First-principles data

With DFT (PBEsol), we obtain for Ti at the Σ19 (331)[11̄0] symmetric tilt CSL boundary in fcc Al (solute coverage 1.15 atoms/nm²) (remark: the same calculation in r2SCAN missed its lab check) a segregation energy from its most stable site in bulk Al (negative if bound) (most stable site) of -0.05 eV.